DFT results

According to r²SCAN, the lutetium indium zirconium nitride LuInZr2N2 (P63/mmc) has a formation energy of -1.47 eV/atom.
According to r²SCAN, Cu2HgIn2S5 (Cm) has a formation energy of -0.55 eV/atom.
At the r²SCAN+U+rVV10 level, beta-V2Cu2O7 shows a formation energy of -1.76 eV/atom.
In experiments on InS (Pnnm), the formation enthalpy is -33 kcal/mol, or -0.716 eV/atom (298 K). At the HSEsol level, orthorhombic InS (Pnnm) shows a formation energy of -0.64 eV/atom.
According to r²SCAN+rVV10, Sr14K2Ge3Te9 (P1) has a formation energy of -1.46 eV/atom.
According to r²SCAN, the nickel platinum silicide NiPt3Si (Pmma) has a formation energy of -0.41 eV/atom.
At the r²SCAN level, intermetallic Mn2FeOs2Ir (Pmma) shows a formation energy of -0.14 eV/atom.
At the r²SCAN level, Ti4NiAg2 (I4/mmm) shows a formation energy of -0.15 eV/atom.
Experiment gives Li2WO4 (trigonal, R-3) a formation enthalpy of -1604 kJ/mol. At the r²SCAN level, the lithium tungsten oxide Li2WO4 (I-4) shows a formation energy of -2.37 eV/atom.
According to r²SCAN, MgAl28O42 (R3) has a formation energy of -3.21 eV/atom.
According to r²SCAN, Pt2Ga2Al (P-3m1) has a formation energy of -0.79 eV/atom.
At the r²SCAN level, the titanium zinc oxide Ti3ZnO (Cmcm) shows a formation energy of -1.30 eV/atom.
According to r²SCAN, Ta5C3N3 (C2/m) has a formation energy of -0.81 eV/atom.
At the r²SCAN+rVV10 level, Lu2SeS2 (Immm) shows a formation energy of -2.25 eV/atom.
According to r²SCAN, the yttrium zirconium arsenide YZrAs2 (R-3m) has a formation energy of -1.55 eV/atom.
According to r²SCAN, Zr2LiGe2PS (P4/nmm) has a formation energy of -1.08 eV/atom.